DFT results

When a surface Hf atom (bonded to 5 O and N, and to F of the adsorbate; 1.1 Å below the adsorbate-free surface's top heavy atom; Hf-O 2.08 to 2.32 Å, Hf-N 2.23 Å, Hf-adsorbate F 1.97 Å) beside reacted ClF3 (split into ClF (with no bond to the surface) and 2 × F (on Hf)) on aminated monoclinic HfO₂(001) with 3.8 × 10¹⁴ cm⁻² bridging NH₂ and 3.8 × 10¹⁴ cm⁻² bridging OH (adsorbed at an areal density of 0.95/nm²) is calculated with HSE06 ΔSCF on r2SCAN+rVV10 geometries (remark: its lab check passed, but had no case like this; the surface is metastable, as it has a lower form; its calibration, in a metal, may not carry over; other products may be lower; less sure for a transition metal in a compound), the Hf 4f7/2 BE (vs. E_vac of the adsorbate-free surface, one-point calibration to experiment) is 21.10 eV.
When the oxygen vacancy with an added hydrogen atom near the interface of monoclinic HfO₂(001) deposited on amorphous SiO₂ (d_int = 0.6 Å (in a-SiO₂, from interface #1)) is calculated with HSE (remark: one site in one model; a metastable level; the passivant doesn't stay bonded at the defect; this method missed its lab check), the ε(+2/+1) − E_VBM (monoclinic HfO₂) is 1.76 eV.